Q: What does PBEsol at r2SCAN's lattice give for N on O's site next to Ta on Hf's site in monoclinic HfO2 (P21/c) (charge 0, at a 4-fold site of O, C1 symmetry, atom: the defect's N, with 1 Ta, 3 Hf and 4 O as neighbours)?
A: The single-atom (Einstein) wavenumber (stiffest axis, with all other atoms held) is 697 cm-1.

Task: estimate the DFT-r2SCAN result for a P-on-Si substitution in 4H-SiC (P6₃mc, No. 186) (4H polytype, charge +1, C3v symmetry, atom: the defect's P, with 4 C as neighbours).
Answer: single-atom (Einstein) wavenumber (stiffest axis, with all other atoms held) 519 cm-1, single-atom (Einstein) wavenumber (middle axis, with all other atoms held) 517 cm-1 and single-atom (Einstein) wavenumber (softest axis, with all other atoms held) 513 cm-1

Q: What does DFT-r2SCAN give for a defect pair of an Al-on-Si substitution and an As-on-Si substitution in low quartz (SiO₂) (charge 0, C1 symmetry, atom: the defect's Al, with 4 O as neighbours)?
A: The single-atom (Einstein) wavenumber (stiffest axis, with all other atoms held) is 592 cm-1, the single-atom (Einstein) wavenumber (middle axis, with all other atoms held) is 590 cm-1 and the single-atom (Einstein) wavenumber (softest axis, with all other atoms held) is 484 cm-1.

Q: What does DFT-r2SCAN give for a defect pair of substitutional Ga and H at an interstitial site in diamond cubic Si (Fd3̄m, No. 227) (charge 0, Cs symmetry, atom: the defect's H, with 1 Si and 1 Ga as neighbours)?
A: The single-atom (Einstein) wavenumber (stiffest axis, with all other atoms held) is 2249 cm-1, the single-atom (Einstein) wavenumber (middle axis, with all other atoms held) is 418 cm-1 and the single-atom (Einstein) wavenumber (softest axis, with all other atoms held) is 289 cm-1.